DFT results

According to r2SCAN+rVV10, BaGdAuTe$_{3}$ (space group Cmcm) has a magnetic moment of 0.0 μB/atom.
According to r²SCAN, BaNi$_{5}$P$_{3}$ (space group Cmcm) has a PDOS(E$_{F}$) of barium 5d orbitals per eV per atom of Ba of 0.28, a PDOS(E$_{F}$) of nickel 3d orbitals per eV per atom of Ni of 0.63 and a PDOS(E$_{F}$) of phosphorus 3p orbitals per eV per atom of P of 0.38.
At the r2SCAN+rVV10 level, C$_{11}$H$_{14}$Cl$_{3}$NO$_{6}$ (space group P2$_{1}$) shows a ΔH$_{f}$ of -0.4 eV/atom.
According to r²SCAN, Ba2CeRhO6 (space group Fm-3m) has a Rh–O nearest-neighbor distance of 1.99 Å, a Ce–O nearest-neighbor distance of 2.21 Å and a Ba–O nearest-neighbor distance of 2.97 Å.